Computed values

r2SCAN+U shifted to the HSE06 gap run on Tl₂CrF₅ (space group P4/mmm, no. 123) finished: optical absorption edge at 1 μm⁻¹ (direct transitions only) = 5.65 eV, calculated absorption onset relative to the band gap = 1.36 eV, optical absorption edge at 10 μm⁻¹ (direct transitions only) = 6.33 eV, direct optical absorption coefficient α at λ = 589 nm = 0.00 per μm, ideal solar cell efficiency η (thickness L = 0.5 μm, direct absorption) = 0.0 %
DFT (r2SCAN) run on Ca2Pt4ZnSb3 (space group P-4m2), 121Sb Mössbauer spectrum finished: ⟨δ⟩ relative to InSb = 1.96 mm/s
r2SCAN+U run on NpAm2O6 (space group P-3m1) finished: occupation n_5f per Am atom = 6.0, occupied Am 5f band centre relative to EF = -1.39 eV, occupation n_2p per O atom = 4.7, occupied O 2p band centre relative to EF = -3.46 eV
DFT (r2SCAN) run on NiPSe3 (space group R-3) finished: average spin moment per Ni atom including induced moments = 1.85 μB